1. barium bismuth tantalum oxide Ba₂BiTaO₆ (R3̄, #148): r2SCAN mean electron mass 0.51 m_e